DFT results

Formula; Space group; System; Method; Result
KHI2; I4/mcm; -1.5% biaxial strain parallel to (001); DFT-HSE06; min. optical phonon freq. at Γ (imag. as negative) 24.50 1/cm
LiTi2C; R3m; -; DFT-HSE06; min. optical phonon freq. at Γ (imag. as negative) 119.1 1/cm
Ca4PCl5; C2/m; -; DFT-r2SCAN; "min. optical phonon freq. at Γ (imag. as negative) 59.72 1/cm; ε∞ (isotropic average) 3.309; long-wavelength index of refraction (isotropic average) 1.819"
VPdNi2Ge2; P4mm; external pressure of 15 GPa; DFT-HSE06; min. optical phonon freq. at Γ (imag. as negative) 110.9 1/cm
RuAl2; I4/mmm; uniaxial strain ε = +0.75% along [001]; DFT-r2SCAN; min. optical phonon freq. at Γ (imag. as negative) 253.9 1/cm
MgHgZn3S5; R3m; -; DFT-HSE06; min. optical phonon freq. at Γ (imag. as negative) 30.28 1/cm
Sr2Cu2MgO2Se2; I4/mmm; -; DFT-r2SCAN; min. optical phonon freq. at Γ (imag. as negative) 36.43 1/cm
BaCu4As2; Cmmm; external pressure of 5 GPa; DFT-r2SCAN; min. optical phonon freq. at Γ (imag. as negative) 43.69 1/cm
In2GaAl3Sb6; P31m; -; SevenNet-l3i5 (machine-learned potential); min. optical phonon freq. at Γ (imag. as negative) 41.02 1/cm
ordered Ba0.5Sr0.25Ca0.25O; P2/m; +3.6% shear deformation between [100] and [010]; DFT-r2SCAN; "min. optical phonon freq. at Γ (imag. as negative) 54.77 1/cm; ε∞ (isotropic average) 3.788; long-wavelength index of refraction (isotropic average) 1.946"
NiCuTe; F-43m; external pressure of 5 GPa; DFT (LDA); min. optical phonon freq. at Γ (imag. as negative) 143.8 1/cm
Sr2MnSnO6; I4/m; +2.4% biaxial strain parallel to (001); DFT-HSE06; min. optical phonon freq. at Γ (imag. as negative) -95.33 1/cm
MgLu2O4; Imma; -; DFT-HSE06; min. optical phonon freq. at Γ (imag. as negative) 87.24 1/cm
WRh; Pmma; -1.2% biaxial strain parallel to (010); PET-OMat-S (machine-learned potential); min. optical phonon freq. at Γ (imag. as negative) 105.1 1/cm
HfS3; P21/m; uniaxial strain ε = +3% along [010]; HSE06+D3; min. optical phonon freq. at Γ (imag. as negative) 70.17 1/cm
SrHfO3; Cmcm; +3% equibiaxial strain in (010), other strain components zero; DFT-r2SCAN; "min. optical phonon freq. at Γ (imag. as negative) -78.86 1/cm; ε∞ (isotropic average) 4.068; long-wavelength index of refraction (isotropic average) 2.017"
MgYZnGa; F-43m; -; DFT-HSE06; min. optical phonon freq. at Γ (imag. as negative) 124.6 1/cm
La2PdCuGe2; P-6m2; -; DFT-HSE06; min. optical phonon freq. at Γ (imag. as negative) 37.98 1/cm
LuFClI; R3m; at the lattice parameters of LaFClI; SevenNet-l3i5+D3(BJ) (machine-learned potential); min. optical phonon freq. at Γ (imag. as negative) -27.25 1/cm
CdHfF6; Fm-3m; -; DFT-r2SCAN; min. optical phonon freq. at Γ (imag. as negative) -30.43 1/cm
Ag2CdSnS4; Pm; +3% uniaxial strain along [100]; DFT-r2SCAN; min. optical phonon freq. at Γ (imag. as negative) 25.87 1/cm
Li2ScTlS2Se2; P1; uniaxial strain ε = -1.5% along [010]; DFT-PBEsol; min. optical phonon freq. at Γ (imag. as negative) 56.03 1/cm
MgHg2Te3; I-4m2; -; SOGGA; min. optical phonon freq. at Γ (imag. as negative) 21.20 1/cm
Pt4Pd3Si; I4/mmm; +1.12% shear strain between [110] and [001]; DFT-r2SCAN; min. optical phonon freq. at Γ (imag. as negative) 69.91 1/cm